{"formula": "OH-terminated m-HfO2(-111) (terminal OH: 2.3 nm⁻², bridging OH: 2.3 nm⁻²)", "case": "C atom (in C9H17N2Zr; bonded to 3 H and N; one of 4 alike) of the adsorbed product of the step O-H* + ZrCp(NMe2)3 → O-Zr(C5H5)(NMe2)2* + HNMe2, coverage 0.76 per nm²", "xc": "r2SCAN ΔSCF on r2SCAN+rVV10 geometries", "remark": "its lab check passed, but had no case like this; the product may have lower forms", "core-level C 1s binding energy (from the vacuum level of the adsorbate-free surface, calibrated to one measured line) [eV]": 290.24}
{"formula": "OH-terminated α-cristobalite SiO2(101) with 4.9 single Si-OH groups per nm²", "case": "band of the bend of OH bonded to Hf and Si (mixed with the Si-O stretch of O bonded to Hf and Si; one mode per cell) at the reacting site after the step O-HfCl2(OH)* + H2O → O-HfCl(OH)2* + HCl (earlier: HfCl4 binds at O-H and loses Cl as HCl, then H2O replaces the grafted group's Cl with OH, releasing HCl), 1.6 nm² cell", "xc": "r2SCAN+rVV10", "remark": "the product may have lower forms", "share of the named motion in the band [%]": 42}
{"formula": "H interstitial in amorphous In-Zn-O (In:Zn = 1:3)", "case": "mean over sites", "xc": "HSE06 (relaxed in HSE06)", "remark": "a learned potential made the glass; not checked against measurements; some of its traps are shallow in r2SCAN, and may ionise in a larger cell", "energy as a hydroxyl beside two trapped electrons less that as a hydride (charge -1) [eV]": -0.14}
{"formula": "CH3CH2I adsorbed on Rh(111) precovered with 5.0 I per nm²", "case": "1.01 nm² cell", "xc": "rev-vdW-DF2", "net Bader charge on the adsorbate [e]": 0.14, "work function change on adsorption [eV]": -0.54, "highest harmonic wavenumber of the adsorbate [cm-1]": 3064}
{"formula": "elementary step NH3* → NH2* + H* on C6H6-covered Mo(321) with 1.2 preadsorbed C6H6 per nm²", "case": "1.67 nm² cell", "xc": "r2SCAN+rVV10//rev-vdW-DF2", "remark": "the same calculation in rev-vdW-DF2 missed its lab check on clean surfaces' barriers; the clean surface's cell may differ in width", "energy of the transition state less that on the clean surface, both relative to the gas [eV]": 0.07}
{"formula": "Si2H6(ads) on clean Cu(100)", "case": "coverage 0.99 per nm², reacted: split into 2 × SiH3 (on Cu), 1 Si-Si bond opened", "xc": "r2SCAN+rVV10", "remark": "this method missed its lab check; other products may be lower", "reactive adsorption energy from the gas (negative if exothermic) [eV]": -2.40}
{"formula": "amorphous In-Zn-O with In:Zn = 1:1", "case": "O atom (bonded to 3 In; 3.69 Å from the defect) at interstitial H (charge -1; as H on metal; nearest metals In at 1.8 Å, In at 2.7 Å, Zn at 2.9 Å, In at 2.9 Å and Zn at 3.5 Å)", "xc": "HSE06 on r2SCAN geometries", "remark": "such values missed their lab check; a learned potential made the glass; the structure isn't a minimum in HSE06; usually not the lowest form at this charge", "quadrupole coupling C_Q of ¹⁷O [MHz]": 6.00}
{"formula": "In-Ga-Zn oxide (amorphous, 1:1:4 metal atomic ratio)", "case": "Zn atom (bonded to 5 O; to 4 O without the defect; 2.53 Å from the defect) at interstitial H (charge +1; as a hydroxyl; nearest metals Zn at 2.4 Å, Zn at 2.4 Å, Zn at 2.5 Å, Zn at 2.7 Å and In at 2.7 Å)", "xc": "LAK on r2SCAN geometries", "remark": "such values missed their lab check; a learned potential made the glass", "quadrupole coupling C_Q of ⁶⁷Zn [MHz]": 19.0}
{"formula": "conversion of Si2H6* and Cl* to SiH3SiH2* and HCl* on the Si-terminated (210) facet of TiSi (unit cell with b < c < a)", "xc": "harmonic transition-state theory on optB88-vdW//rev-vdW-DF2", "remark": "the same calculation in rev-vdW-DF2 missed its lab check on barriers; an adsorbate has partly split; only an estimate, as no saddle converged", "log10 of the forward rate constant in s⁻¹ (200 °C, per site at unit coverages)": -0.5, "log10 of the forward rate constant in s⁻¹ (300 °C, per site at unit coverages)": 1.8, "log10 of the forward rate constant in s⁻¹ (400 °C, per site at unit coverages)": 3.4}
{"formula": "gas-phase dissociative ionization e⁻ + Hnacnac → nacnac⁺ (rearranged) + H + 2 e⁻", "case": "parent molecule: N,N'-dimethyl-2,4-pentanediimine (enamine), nacnac: the neutral radical of the N,N'-dimethyl-2,4-pentanediiminato ligand", "xc": "CCSD(T)//ωB97X-D3(BJ)", "thermochemical threshold energy at 0 K [eV]": 8.35}
{"formula": "amorphous Ga-Zn-O with Ga:Zn = 5:1", "case": "O atom (bonded to 3 Ga; 2.38 Å from the defect) at interstitial H (charge -1; as H on metal; nearest metals Ga at 1.6 Å, Ga at 1.7 Å, Ga at 2.8 Å, Ga at 3.0 Å and Ga at 3.1 Å)", "xc": "r²SCAN", "remark": "not checked against measurements; a learned potential made the glass; usually not the lowest form at this charge; without the cell's charged background, about 0.2 eV higher per unit of positive charge; with the core hole its sign may differ", "initial-state O 1s binding-energy shift (relative to its element's mean in the defect-free film) [eV]": -0.46, "initial-state O 1s binding-energy shift (relative to the same atom without the defect) [eV]": -0.44}
{"formula": "(001)-oriented polar orthorhombic Hf0.5Zr0.5O2 (space group Pca2_1) between short-circuited nitrogen-terminated TiN(111) electrodes", "case": "8 cation planes thick, ordered alloy, rock-salt TiN strained to fit the film, abrupt single-domain model, polarization counted from cubic fluorite, with 1 O removed for each outermost cation at its top interface, polarized toward the top interface", "xc": "r2SCAN+rVV10", "remark": "not checked against measurements", "mean out-of-plane polar cation-anion offset in the bulk [Å]": 0.29}